DFT results

With r²SCAN+rVV10 with HSE06 band edges, we obtain for a Nb$_{5}$N$_{6}$(0001) contact on BaAl$_{2}$O$_{4}$(0001) (remark: this method failed a lab check: a barrier's change between two metals on one substrate) an n-type SBH of 0.49 eV and a p-type SBH of 5.14 eV.
Calculations on Cr on SiGe(110) with r²SCAN with HSE06 band edges yield an n-type SBH of 0.37 eV and a p-type SBH of 0.66 eV.